Crystal  Space group  Case  Theory  Remark  VBM depth below vacuum [eV]
ordered Mg0.5Zn0.5O(10-10)  R-3m, no. 166  thickness t = 3.5 Å  HSE06+D3(BJ)  -  6.4
In3Al2GaSe6  -  sheet  DFT (PBE)  doubtful  6.2
TlSe-type TlInTe2(1 0 1)  I4/mcm, no. 140  thickness t = 8.1 Å  DFT (PBEsol)  doubtful: the cells may differ in a second way, such as a distortion that only some of them made, so their differences needn't come from the stated change  4.5
monoclinic zirconium oxide(0 1 0)  P21/c, no. 14  thickness t = 7.8 Å  HSE06 hybrid DFT  doubtful: the cell's symmetry or starting geometry may have kept it from a lower structure  4.6
MoSTe  R3m, no. 160  atomically thin sheet, 1-layer slab  PBE+D3(BJ)  doubtful  5.9
ordered ZrNCl0.5Br0.5  R3m, no. 160  atomically thin sheet, 2 monolayers  r2SCAN meta-GGA  doubtful  6.9
PtK2S2(0 1 0)  Immm, no. 71  thickness t = 13.7 Å  HSE06@PBE  -  4.8
BiSb3O4Br4  -  atomically thin sheet  r²SCAN+rVV10  doubtful  6.9
A-type Lu2O3  P-3m1  (0001) surface, 11.5 Å film  PBE+D3(BJ)  -  6.5
LiAlS2  R3m  (11-20) surface, 9.5 Å film  PBE+D3(BJ)  -  6.1
TaGaC2(11-20)  R3m, no. 160  thickness t = 3.4 Å  DFT (PBE)  -  4.2
anhydrous zinc sulfate(1 0 0)  I-4, no. 82  thickness t = 5.0 Å  DFT (PBEsol)  -  8.2
Pb2Si3C5(1 0 0)  C2, no. 5  thickness t = 15.0 Å  DFT-LDA  -  4.4
In2TeSe  P63mc  sheet, 1 layer  r²SCAN+D3(BJ)  doubtful  5.6
Mo2WSeS5  -  sheet  DFT (PBE)  doubtful  5.5
ordered Mg0.8Zn0.2O(1 1 0)  C2/m, no. 12  thickness t = 8.5 Å  DFT (PBE)  -  4.9
WMo2Re2S10  Cm  sheet, 2 layers  PBE+D3(BJ)  doubtful  4.7
B1 lithium chloride(1 1 0)  -  thickness t = 19.7 Å  LAK  -  7.1
HfZr2S6  P-3m1  (11-20) surface, 9.4 Å film  r²SCAN+rVV10  -  5.4
sodium tetrathiophosphate  -  slab model of the (001) surface, slab thickness of about 14 Å, indexed in the ordered cell, S atoms nearest the surface replaced with Te  WC  -  5.6
ordered In0.4Al0.6P0.8As0.2(11-20)  R3m, no. 160  thickness t = 6.0 Å  DFT-LDA  -  5.5
CrSiS3  -  sheet  HSE06 hybrid DFT  not the ground state  6.7
ordered In0.5Ga0.5N(11-20)  P3m1, no. 156  thickness t = 10.1 Å  DFT (PBEsol)  -  5.4
ordered Ga0.6Al0.4P(11-20)  R3m, no. 160  thickness t = 7.8 Å  DFT (PBE)  -  5.5